[LAK on r²SCAN geometries] reduced-density amorphous InGaZnO4 (ρ = 5.24 g cm⁻³), Zn atom (bonded to 4 O; 3.83 Å from the defect) at interstitial H (charge -1; as a hydroxyl; nearest metals Zn at 2.4 Å, Zn at 2.5 Å, Zn at 2.6 Å, In at 3.1 Å and Ga at 3.3 Å) (remark: such values missed their lab check; a learned potential made the glass; metals trap two of the electrons, and in HSE06 such forms are almost never as stable as charge +1; includes a lasting rearrangement of the glass; the sign means little, as η is near 1): zinc-67 quadrupolar coupling C_Q = 30.0 MHz
[r²SCAN + T-matrix and Boltzmann transport] C (space group Fd-3m), La_C, q = +1, defect density 1×10²⁰ cm⁻³, without phonon-carrier scattering (remark: this method missed its lab check on dopants that give free carriers): mean phonon-defect scattering rate at 4 THz (mass perturbation only) = 10 ns⁻¹, mean phonon-defect scattering rate at 6 THz (mass perturbation only) = 290 ns⁻¹, mean phonon-defect scattering rate at 8 THz (mass perturbation only) = 620 ns⁻¹, mean phonon-defect scattering rate at 12 THz (mass perturbation only) = 91 ns⁻¹, mean phonon-defect scattering rate at 16 THz (mass perturbation only) = 57 ns⁻¹, mean phonon-defect scattering rate at 24 THz (mass perturbation only) = 76 ns⁻¹
[RPBE] a 4-atom Ir cluster on Ir(111), unreacted with the surface (remark: the same calculation in r2SCAN+rVV10 missed its lab check; a larger cell may hold a lower, longer shape): energy of the heaped or upright form less the flat-lying form = 0.17 eV
[r²SCAN+rVV10] SiO2 in non-crystalline form, one NO molecule, at the bottleneck of one simulation cell, within a ring of 9 Si and 9 O, centered 2.7 Å from the nearest atom of the unperturbed glass, shortest contact N···O 2.57 Å (remark: not checked against measurements; a learned potential made the glass; the search can miss sites where the gas takes an electron or reacts): gas permeation barrier, taken as the maximum insertion energy along the easiest path through the glass with respect to the free gas = -0.10 eV, bottleneck energy of the easiest diffusion path through the glass, relative to the most stable site = 0.20 eV, ZPE correction to the activation energy of permeation = 0.03 eV
[HSE06] H interstitial near the amorphous Al2O3/amorphous InGaZnO4 interface, within amorphous Al2O3, 5.2 Å off interface 2, attached to 1 O in charge state q = +1, to 1 Al in charge state q = -1 (remark: one site in one model; one charge is only metastable; this method missed its lab check; includes rebonding): mass-weighted structural difference between the equilibrium geometries in charge states +1 and -1 = 15.6 amu^½ Å
[r²SCAN+rVV10//rev-vdW-DF2] HCOO adsorbed on the Ru (10-11) facet (remark: the same calculation in rev-vdW-DF2 missed its lab check): energy of formation from H2O(g), CH4(g) and H2(g) = 0.61 eV
[PBEsol on r²SCAN geometries] Ag (space group Fm-3m), Ag-site Pd at the energy barrier top for 1/6[11-2] shear on (111) (remark: not checked against measurements): ΔE_seg (site adjacent to the fault plane, nearest position, negative = segregation favored) = 0.040 eV, segregation energy at the lowest-energy site near the fault (negative = bound) = 0.000 eV
[PBE0-D3(BJ) on r²SCAN+rVV10 geometries] amorphous SiO2 with one OH group per six Si atoms (Si36O75H6 model), one CO2 molecule, single-cell bottleneck, ring: 10 Si + 10 O, centre to nearest atom of unperturbed glass: 1.91 Å, shortest contact: O–H 2.18 Å (remark: not checked against measurements; the glass is a bond-switching model): gas permeation barrier, taken as the maximum insertion energy along the easiest path through the glass with respect to the free gas = 1.08 eV, bottleneck energy of the easiest diffusion path through the glass, relative to the most stable site = 1.35 eV
[PBE0-D3(BJ)/SMD//B3LYP-D4] aqueous-phase hydrolytic cleavage of the Si–F bond of Si(OH)2F-F with H3O⁺ as the acid, extra explicit waters: 3, etchant: 1 M, mechanism: associative (remark: this method missed its lab check; probably too high, as the hydronium must stay beside the bond): Gibbs free energy of the reactant complex relative to the separated reactants at 25 °C = 26.8 kJ/mol, G(TS1) − G(separated reactants) for Si–O formation at 25 °C = 62.2 kJ/mol, free energy of intermediate 1 (adduct) at 25 °C with respect to the separated reactants = 50.2 kJ/mol, ΔG(separated reactants → TS2) at 25 °C with 2 H transfers in TS2 = 88.8 kJ/mol, Gibbs free energy of the second intermediate (adduct) relative to the separated reactants at 25 °C = 57.4 kJ/mol, ΔG(TS3, Si–F cleavage + H transfer) vs. separated reactants at 25 °C = 85.0 kJ/mol
[r²SCAN+rVV10] adsorbate-free Si(001)-(2x1), band of the Si-H stretch of SiH2 bonded to two Si (2 modes per cell) at the reacting site after the step Si2H6(g) → Si2H5* + H* (at the two atoms of one dimer (bare Si and bare Si)), 2.4 nm² supercell (remark: the product may have lower forms): intensity-weighted mean harmonic frequency = 2182 cm-1, anharmonic vibrational frequency in the Morse approximation = 2103 cm-1, harmonic wavenumber ν̃ of the deuterated analogue (D instead of H) = 1567 cm-1
[r²SCAN ΔSCF on r²SCAN+rVV10 geometries] bare TiSi2 (001) substrate (C54 phase), C atom (in C2H6Ga; bonded to 3 H and Ga, and to Ti of the surface; one of 2 alike) of reacted GaMe3 (split into C2H6Ga (on Si and Ti) and CH3 (on Si and Ti)), adsorbed at an areal density of 0.64/nm² (remark: not checked against measurements; the thin slab distorts; the surface is metastable, as it has a lower form; other products may be lower): ΔBE(C 1s) vs. C bonded to 3 H and Ga in GaMe3(g) (adsorbate-free surface work function added) = -1.35 eV, initial-state part of the C 1s shift (relative to C bonded to 3 H and Ga in gaseous GaMe3, after adding the adsorbate-free surface's work function) = 1.16 eV, final-state (screening) part of the C 1s shift (relative to C bonded to 3 H and Ga in gaseous GaMe3, after adding the adsorbate-free surface's work function) = -2.51 eV
[r²SCAN+rVV10] one Rh atom on free-standing monolayer 1H-MoS2 with two neighbouring S vacancies in the upper face (remark: this method missed its lab check): −ΔE_ads at the most stable site, relative to the free atom = 4.89 eV, ΔETS for atom permeation, referenced to the gas-phase atom = -1.63 eV, ΔE at the most stable site vs. bulk Rh = 0.90 eV, transition-state energy for passing through the sheet, relative to bulk Rh = 4.16 eV, energy at the most stable site relative to an adatom on the pristine sheet = -1.90 eV, energy at the top of the pass-through path measured from the adatom state on the pristine monolayer = 1.36 eV